{"compound": "Cu (copper)", "space_group": "Fm-3m", "system": "W_Cu–P_Cu defect pair, separated by 2.44 Å, their lattice sites by 2.53 Å, 4 host atoms adjacent to both, 108-site supercell", "method": "PBEsol on rescaled r²SCAN geometries", "remark": "the same calculation in r2SCAN missed its lab check on indium's pairs in Cu and Ag", "binding energy (positive for attraction) [eV]": 0.369}
{"compound": "Al (aluminum)", "space_group": "Fm-3m", "system": "Cu-S complex (substitutional Cu and off-center substitutional S on two Al sites), 108-site supercell, pair separation 2.34 Å, lattice-site separation 2.82 Å, no common host neighbors, S coordinated by 4 Al", "method": "PBEsol on rescaled r²SCAN geometries", "remark": "the same calculation in r2SCAN missed its lab check on indium's pairs in Cu and Ag; takes r2SCAN's k-mesh correction, which is too large for this functional; may include binding to the vacancy beside S; may not be converged with the k-mesh", "binding energy (positive for attraction) [eV]": 0.124}